Calculated properties

Q: What does harmonic transition-state theory on optB88-vdW//rev-vdW-DF2 give for MoO2Cl2* + AlH3* → AlH3Cl* + MoO2Cl* on Mo(110) (remark: the same calculation in rev-vdW-DF2 missed its lab check on barriers; a bond is so stretched that an adsorbate may be little more than its pieces; only an estimate, as no saddle converged)?
A: The log10 of the backward rate constant in site⁻¹ s⁻¹ at 300 °C and unit coverages is -0.7.

Q: What does harmonic transition-state theory on r²SCAN+rVV10//rev-vdW-DF2 give for O atom transfer from adsorbed HCO to the Si-terminated (112) surface of tetragonal MoSi2, leaving CH* (remark: the same calculation in rev-vdW-DF2 missed its lab check on barriers; the surface itself rearranges)?
A: The log10 of the backward rate constant in site⁻¹ s⁻¹ at 300 °C and unit coverages is -7.9.